BEEF-vdW gives Nb2Pd3Pt3 (C222, orthorhombic) a density of states within about 0.4 eV of the Fermi level of 0.564 states/eV per atom and an energy of mixing from NbPd3 and NbPt3 in the I4/mmm structure of -15.21 meV/atom.